First-principles data

1. BaCuInSe3 (Cmcm, No. 63): r2SCAN+rVV10 E(VB) − E(VB−1) 0.00 eV
2. NH4Al(CO3)(OH)2 (ammonium aluminum carbonate hydroxide) (Pnma, No. 62): r2SCAN+rVV10 E(VB) − E(VB−1) 0.00 eV
3. Ag6Au2Se3S (C2, No. 5): r2SCAN E(VB) − E(VB−1) 0.01 eV
4. C25H20N2O8 (P1, No. 1): r2SCAN+rVV10 E(VB) − E(VB−1) 0.30 eV
5. AsI3 (arsenic triiodide) (P-31m, No. 162): r2SCAN+rVV10 E(VB) − E(VB−1) 0.00 eV
6. PbTe (lead telluride) (P6_3/mmc, No. 194): r2SCAN+rVV10 E(VB) − E(VB−1) 0.00 eV
7. Rb2SeBr6 (Fm-3m, No. 225): r2SCAN+rVV10 E(VB) − E(VB−1) 0.00 eV
8. C11H9BrO4 (P21): r2SCAN+rVV10 E(VB) − E(VB−1) 0.00 eV
9. Na3PrTb2Te6 (C2/m, No. 12): r2SCAN+rVV10 E(VB) − E(VB−1) 0.00 eV
10. KBO2 (potassium metaborate) (R-3c, No. 167): r2SCAN E(VB) − E(VB−1) 0.06 eV
11. YSeS (Immm): r2SCAN E(VB) − E(VB−1) 0.05 eV
12. NaYSe2 (R-3m, No. 166): r2SCAN+rVV10 E(VB) − E(VB−1) 0.00 eV
13. C8H14N2O9 (P2_1, No. 4): r2SCAN+rVV10 E(VB) − E(VB−1) 0.00 eV
14. Cs2LuP2S7 (C2, No. 5): r2SCAN+rVV10 E(VB) − E(VB−1) 0.01 eV
15. C10H14O2 (P21/c): r2SCAN+rVV10 E(VB) − E(VB−1) 0.00 eV
16. RbPbBiO3 (P2_1/m, No. 11): r2SCAN E(VB) − E(VB−1) 0.48 eV
17. Ca2PI (R-3m, No. 166): r2SCAN+rVV10 E(VB) − E(VB−1) 0.00 eV
18. Ga(OH)3 (R-3, No. 148): r2SCAN E(VB) − E(VB−1) 0.00 eV
19. K2Pd3Se4 (Fddd, No. 70): r2SCAN+rVV10 E(VB) − E(VB−1) 0.00 eV
20. β-gallium(III) selenide: r2SCAN E(VB) − E(VB−1) 0.15 eV
21. Hg2CdS3 (Cmc2_1, No. 36): r2SCAN+rVV10 E(VB) − E(VB−1) 0.00 eV
22. FrAcSe2 (R-3m, No. 166): r2SCAN+rVV10 E(VB) − E(VB−1) 0.00 eV
23. FrK5F6 (C2/m, No. 12): r2SCAN E(VB) − E(VB−1) 0.00 eV
24. CdPdH2F8 (C2/m, No. 12): r2SCAN+rVV10 E(VB) − E(VB−1) 0.36 eV